First-principles data

orthorhombic ordered GeS₀.₅Se₀.₅ (Pmn2₁, no. 31), (010) in-plane biaxial strain of -1.5%, no out-of-plane cell relaxation by GLLB-SC => hole mass (harmonic mean over directions) 0.271 m_e
marcasite FeS2 (Pnnm), +1.6% uniaxial strain along [001], other dimensions held by DFT (r2SCAN) => hole mass (harmonic mean over directions) 0.919 m_e, energy relative to the unstrained cell 2.840 meV/atom, uniaxial stress, positive in tension 4.761 GPa
orthorhombic CsYCdSe₃ (Cmcm, no. 63) by DFT (r2SCAN) => hole mass (harmonic mean over directions) 0.522 m_e
rhombohedral NaSbTe₂ (R3̄m, no. 166) by DFT (LDA) (remark: doubtful) => hole mass (harmonic mean over directions) 0.468 m_e
Ge₂PBr, sheet, uniaxial strain of +2.4% parallel to the shortest primitive vector, no Poisson relaxation by DFT (LDA) => hole mass (harmonic mean over directions) 0.322 m_e
monoclinic ordered Si₀.₂₅Ge₀.₇₅O₂ (C2, no. 5) by GLLB-SC => hole mass (harmonic mean over directions) 3.543 m_e
tetragonal SnZrSe₄ (I4̄, no. 82) by GLLB-SC => hole mass (harmonic mean over directions) 0.932 m_e
TiGe2O6 (C222) by DFT (r2SCAN) (remark: doubtful) => hole mass (harmonic mean over directions) 3.192 m_e
Cd2SeSO8 (Amm2), +1.6% biaxial strain in the (001) plane, other dimensions held by DFT-PBE => hole mass (harmonic mean over directions) 1.905 m_e, energy relative to the unstrained cell 2.607 meV/atom, mean in-plane stress, positive in tension 2.034 GPa
GaB4P5 (Cm) by PBE+D3 (remark: doubtful) => hole mass (harmonic mean over directions) 0.317 m_e
monoclinic ScNbO₄ (P2₁, no. 4) by DFT-PBEsol (remark: doubtful) => hole mass (harmonic mean over directions) 3.345 m_e
bayerite (H₃AlO₃), (100) biaxial strain, ε = -1% by PBE+D3 (remark: doubtful) => hole mass (harmonic mean over directions) 1.528 m_e
rhombohedral ScZnInO₄ (R3m, no. 160) by DFT-PBEsol => hole mass (harmonic mean over directions) 2.064 m_e
Ag3AsS3 (R3c), -3% uniaxial strain along [0001] by DFT-PBEsol => hole mass (harmonic mean over directions) 0.459 m_e, energy relative to the unstrained cell 0.791 meV/atom, uniaxial stress, positive in tension -0.416 GPa
monoclinic MgCd₃S₂Se₂ (Cm, no. 8) by DFT-PBEsol => hole mass (harmonic mean over directions) 0.278 m_e
orthorhombic BaSrZr₂O₆ (Amm2, no. 38), (001) biaxial strain, ε = +1.2% by DFT (r2SCAN) (remark: doubtful) => hole mass (harmonic mean over directions) 1.358 m_e
cubic CdZnSc₄O₈ (F4̄3m, no. 216), sheared by +4.5% between the [110] and [001] axes by DFT (r2SCAN) => hole mass (harmonic mean over directions) 1.019 m_e, energy relative to the unstrained cell 6.488 meV/atom, shear stress 3.680 GPa
rhombohedral Al₅Sb₄Bi (R3m, no. 160) by DFT-PBEsol => hole mass (harmonic mean over directions) 0.135 m_e
orthorhombic BaPbZr₂O₆ (Pmm2, no. 25), under uniaxial strain of -0.8% in the [001] direction by LAK (remark: doubtful) => hole mass (harmonic mean over directions) 1.711 m_e
orthorhombic Mg₃PAs (Pmm2, no. 25) by DFT (LDA) => hole mass (harmonic mean over directions) 0.559 m_e, shear modulus (Hill average) 28.98 GPa, Young's modulus (Hill average) 73.55 GPa
alpha-quartz GeO₂ by revPBE (remark: doubtful) => hole mass (harmonic mean over directions) 4.798 m_e
BaCaTi2O6 (Pmm2) by DFT-PBE => hole mass (harmonic mean over directions) 1.198 m_e
tetragonal ordered In₀.₅Al₀.₅P (P4̄m2, no. 115) by revTPSS => hole mass (harmonic mean over directions) 0.262 m_e
diamond (C), (001) biaxial strain, ε = -1% by GFN1-xTB (tight binding) => hole mass (harmonic mean over directions) 0.417 m_e, energy relative to the unstrained cell 4.262 meV/atom, mean in-plane stress, positive in tension -12.44 GPa; vs experimental value: unstrained C (diamond, Fd-3m): hole mass 0.75 m_e (300 K, density-of-states)
rhombohedral MnZrO₃ (R3̄, no. 148) by DFT-PBE (remark: doubtful) => hole mass (harmonic mean over directions) 3.584 m_e
Zn4GeSiO8 (I-4), +4.5% uniaxial strain along [100] by DFT-PBE (remark: doubtful) => hole mass (harmonic mean over directions) 3.017 m_e
rhombohedral ordered Ti₀.₅Zr₀.₅O₂ (R3̄m, no. 166), at p = 6 GPa by DFT-PBEsol => hole mass (harmonic mean over directions) 0.637 m_e
monoclinic Sc₂Al₃B₃N₈ (Pm, no. 6) by DFT (LDA) => hole mass (harmonic mean over directions) 1.358 m_e
monoclinic Li₂CO₃, (100) biaxial strain, ε = -0.75% by DFT-PBEsol (remark: doubtful) => hole mass (harmonic mean over directions) 5.215 m_e
rhombohedral Zr₃Si₃N₈ (R3, no. 146), (0001) biaxial strain, ε = -3% by DFT (LDA) => hole mass (harmonic mean over directions) 1.543 m_e
trigonal Ga₄Al₄P₇As (P3m1, no. 156), under uniaxial strain of +1% in the [0001] direction by DFT-PBEsol => hole mass (harmonic mean over directions) 0.273 m_e, energy relative to the unstrained cell 0.975 meV/atom, uniaxial stress, positive in tension 1.597 GPa
RbOH (Cmcm), +1.5% shear strain between [010] and [001] by DFT (LDA) => hole mass (harmonic mean over directions) 1.587 m_e, energy relative to the unstrained cell 0.000 meV/atom, shear stress 0.002 GPa